- tetragonal VSn2 in I4/mcm, No. 140, (1 0 0) slab, 10.0 Å thick film: BEEF-vdW theoretical bandgap 0.00 eV
- GdV4Mn3O12 in Im-3: DFT-PBEsol lattice constant a 7.361 Å
- LiScPb2O6 in R3, neutral O interstitial, 40-atom cell: B3PW91 theoretical widest band gap in the vicinity of the Fermi level 2.128 eV, theoretical highest occupied to lowest unoccupied eigenvalue gap 2.128 eV
- orthorhombic WOF3 in Cmcm, No. 63: rVV10 density of states within about 0.2 eV of the Fermi energy 0.860 states/eV per atom
- HfZr2S3Se3, chlorine substituting for sulfur in a sheet, 1/12 substitution: DFT-r2SCAN (remark: doubtful) vacuum work function 4.97 eV
- orthorhombic CaPbSn2O6 in Amm2, No. 38: AM05 orientationally averaged electronic relative permittivity εr,∞ 4.683, static refractive index n(0) averaged over directions 2.164
- tetragonal Cu3AlS4 in I-42m, No. 121, neutral aluminum antisite on the copper site (site 1 of 2), 40-atom supercell: DFT-r2SCAN density of states within about 0.4 eV of the Fermi energy 0.570 states/eV per atom
- Na5HCl4 in I4/mmm: SevenNet-l3i5 (machine-learned potential) V/N 22.1 Å³/atom
- hexagonal MnAu3 in P63/mmc, No. 194: rev-vdW-DF2 (remark: not the ground state) net magnetic moment μ 1.07 μB/atom
- tetragonal Rh3CuAl2 in P4/mmm, No. 123, neutral vacant copper site, 24-atom supercell, referenced to the pure elements: DFT-PBEsol formation energy E_f 1.62 eV
- tetragonal AgCuTl2Cl6 in I4/mmm, No. 139: HSE12s density of states within about 0.4 eV of the Fermi energy 0.203 states/eV per atom
- tetragonal ordered In0.8Al0.2P0.6Sb0.4 in I-4m2, No. 119: AM05 electron effective mass m* 0.04 mₑ
- tetragonal Cd5OS4 in I-4m2, No. 119, tellurium substituting for sulfur (site 2 of 2), 1/12 substitution: DFT-r2SCAN substitutional energy 0.90 eV
- tetragonal Sr2CuNi3Sb4 in P-4m2, No. 115, neutral carbon interstitial, 30-atom supercell: MS-B86bl density of states within about 0.4 eV of the Fermi energy 0.442 states/eV per atom
- tetragonal VMo2 in I4/mmm, No. 139, (0 0 1) slab, 9.2 Å thick film: rev-vdW-DF2 (remark: doubtful: it includes the strain energy of another functional's geometry) specific surface energy 3.83 J m⁻²
- hexagonal Al3As2Sb in P63mc, No. 186, (10-10) slab, 10.7 Å thick film: DFT-r2SCAN specific surface energy 0.62 J m⁻²